{"formula": "ferroelectric LiTaO3", "sg": "R3c", "case": "interstitial Cu", "xc": "DFT-HSE06", "remark": "the guest may have taken a host atom's site; this charge state isn't settled", "closest copper–oxygen distance, charge state +5 [Å]": 1.97, "closest copper–oxygen distance, charge state +3 [Å]": 1.99, "closest copper–oxygen distance, charge state +2 [Å]": 1.98, "closest copper–oxygen distance, charge state +1 [Å]": 2.00}
{"formula": "ceria (CeO2)", "sg": "Fm-3m", "case": "Cu on Ce's site", "xc": "DD-RSH-CAM", "remark": "this charge state isn't settled", "closest copper–oxygen distance, charge state +5 [Å]": 1.87, "copper displacement from the lattice site in the +5 charge state [Å]": 1.11, "closest copper–oxygen distance, charge state +4 [Å]": 2.00, "copper displacement from the lattice site in the +4 charge state [Å]": 0.99, "closest copper–oxygen distance, charge state +1 [Å]": 1.97, "copper displacement from the lattice site in the +1 charge state [Å]": 0.99}
{"formula": "tetragonal BaTiO3", "sg": "P4mm", "case": "Cu at the Ti position", "xc": "DFT-HSE06", "remark": "the perfect host is probably unstable at 0 K", "closest copper–oxygen distance, charge state +1 [Å]": 1.91, "copper displacement from the lattice site in the +1 charge state [Å]": 0.46}
{"formula": "rhombohedral perovskite LaAlO3", "case": "Cu at the Al position", "xc": "DFT-HSE06", "remark": "this charge state isn't settled", "closest copper–oxygen distance, charge state -1 [Å]": 1.97, "copper displacement from the lattice site in the -1 charge state [Å]": 0.00, "closest copper–oxygen distance, charge state -2 [Å]": 2.08, "copper displacement from the lattice site in the -2 charge state [Å]": 0.01}